When the reactant complex of the gas-phase ligand exchange WH3Cl2 + BH3 → WH4Cl + BH2Cl (doublet) is calculated with ωB97X-D3(BJ) (remark: a structure keeps a stray imaginary mode), the excess of spin-up over spin-down electrons on the first reactant's atoms is 0.99.

We ran ωB97X-D3(BJ) on the Nb(CH3O)5···O pre-reaction complex for gas-phase abstraction leading to Nb(CH3O)4(HCHO) + OH (triplet) and found that its excess of spin-up over spin-down electrons on the first reactant's atoms is 0.80.

When the transition state of the gas-phase ligand exchange Cu(acac)2 + Al(CH3)3 → Cu(acac)(CH3) + Al(acac)(CH3)2 (doublet path; acac: acetylacetonate) is calculated with ωB97X-D3(BJ), the excess of spin-up over spin-down electrons on the first reactant's atoms is 0.84.

When the product complex of the gas-phase ligand exchange IrF6 + Al(N(CH3)2)3 → Ir(N(CH3)2)F5 + Al(N(CH3)2)2F (quartet) is calculated with ωB97X-D3(BJ) (remark: spin-contaminated), the excess of spin-up over spin-down electrons on the first reactant's atoms is 0.41.